Pt3Si2 (space group Cmcm), interstitial Ar by r2SCAN => relaxation volume of one Ar interstitial 27.9 Å³, net cell magnetic moment change ΔM for one added Ar atom 0.00 μ_B